We ran LDA on a thin (101̄0)-oriented layer of FePt₂ (thickness ~13 Å, Ru replacing the outermost Fe atoms) and found that its electronic density of states near the Fermi level (within about 0.2 eV) is 1.077 states/eV per atom, its electron spin polarization in an energy window around EF is -2.41 % and its largest on-site spin moment is 2.971 μ_B. We ran HSE06 on Pd₃Se (Cmcm) and found that its electronic density of states near the Fermi level (within about 0.2 eV) is 0.218 states/eV per atom. When the (1 0 0) surface plane of Cu₈GaAl₂ (P1̄) (10.6 Å thick film) is calculated with PBEsol, the electronic density of states near the Fermi level (within about 0.2 eV) is 0.336 states/eV per atom. We ran vdW-DF-cx on the (101̄0) surface plane of SrCu₃Si₂ (P6₃/mmc) (7.0 Å thick film) and found that its electronic density of states near the Fermi level (within about 0.2 eV) is 0.443 states/eV per atom. When the (1 1 0) surface plane of CaLaS₂ (P4/mmm) (17.2 Å thick film) is calculated with r2SCAN+SOC, the electronic density of states near the Fermi level (within about 0.2 eV) is 0.305 states/eV per atom. We ran PBEsol on a thin (001)-oriented layer of Au₃Ag₆In₂ (with a thickness of about 10 Å, orientation given in the ordered crystal's own axes) (remark: doubtful) and found that its electronic density of states near the Fermi level (within about 0.2 eV) is 0.301 states/eV per atom. We ran r2SCAN on the (112̄0) surface plane of SrAu₂Ga (P6₃/mmc) (11.3 Å thick film) (remark: doubtful) and found that its electronic density of states near the Fermi level (within about 0.2 eV) is 0.571 states/eV per atom. When the (100) surface of In3Al2P5 (C2/m) (16.2 Å film) is calculated with HSE06 (remark: doubtful), the electronic density of states near the Fermi level (within about 0.2 eV) is 0.193 states/eV per atom. We ran optB88-vdW on a freestanding sheet of TaW₄S₈Se₂ (Cm) (2-layer-thick film) and found that its electronic density of states near the Fermi level (within about 0.2 eV) is 0.246 states/eV per atom. We ran r2SCAN+SOC on the (1 0 0) surface plane of YbCuAs₂ (P4/nmm) (7.8 Å thick film) and found that its electronic density of states near the Fermi level (within about 0.2 eV) is 2.696 states/eV per atom. We ran r2SCAN on CrIrAl₂ (Fm3̄m) and found that its electronic density of states near the Fermi level (within about 0.2 eV) is 0.339 states/eV per atom, its Fermi-surface average of vF is 3.762 10⁵ m/s, its electron spin polarization in an energy window around EF is 69.26 %, its G_Hill is 60.29 GPa, its Hill Young's modulus EH is 162.7 GPa and its second-order elastic constant C11 is 196.8 GPa. We ran LDA (VWN) on Au₂AgZn (P4/mmm) and found that its electronic density of states near the Fermi level (within about 0.2 eV) is 0.274 states/eV per atom and its Fermi-surface average of vF is 10.50 10⁵ m/s. When the (1 0 1) surface plane of cobalt digermanide (I4/mcm) (9.4 Å thick film) is calculated with MS-PBEl, the electronic density of states near the Fermi level (within about 0.2 eV) is 0.572 states/eV per atom. We ran r2SCAN on NiAgCu₂ (R3m) and found that its electronic density of states near the Fermi level (within about 0.2 eV) is 0.521 states/eV per atom. When the (1 0 0) surface plane of IrZn₈ (I4/mmm) (4.1 Å thick film) is calculated with PBEsol, the electronic density of states near the Fermi level (within about 0.2 eV) is 0.362 states/eV per atom. We ran r2SCAN+SOC on the (001) surface of MgIn8 (I4/mmm) (4.9 Å film) and found that its electronic density of states near the Fermi level (within about 0.2 eV) is 0.627 states/eV per atom.